Computed values

Within LDA, In3GaSe4 [No. 8] is found to have a computed direct band gap of 0.161 eV.
A vanadium-for-Ta substitution in Ta2NbN3 [No. 155] (1/8 substitution) was studied in PET-OMAD-S (machine-learned potential), where its ΔE_sub equals 0.24 eV.
a (100)-oriented Ag2NiSn surface [No. 129] (slab thickness = 8.3 Å) was studied in PET-OMat-S (machine-learned potential), where its surface energy σ equals 0.83 J m-2.
Cs2PtCl5F [I4mm] was studied in LDA, where its harmonic mean of the directional hole effective masses equals 2.566 mₑ and its mixing enthalpy with respect to Fm-3m Cs2PtF6 and Fm-3m Cs2PtCl6 equals 26.98 meV atom⁻¹.
Within PBEsol, a (11-20)-oriented AuAg surface [No. 166] (slab thickness = 7.3 Å) (remark: doubtful) is found to have a near-Fermi-level density of states (DOS, window half-width ≈ 0.2 eV) of 0.368 states/eV per atom.
A neutral vacancy on the Ni sublattice in FeCo2Ni [No. 156] (36 atoms per supercell, pure elements as reference) was studied in r2SCAN, where its E_f equals 1.97 eV.
A (001) film of PbSe (about 9 Å thick, with Ba for the outermost Pb) was studied in HSE06, where its electron affinity (EA) equals 2.24 eV.
A neutral Zr vacancy (site 2 of 3) in Zr3PtS4Te4 [Pm] (24-atom cell) was studied in rVV10, where its near-Fermi-level density of states (DOS, window half-width ≈ 0.4 eV) equals 0.321 states/eV per atom.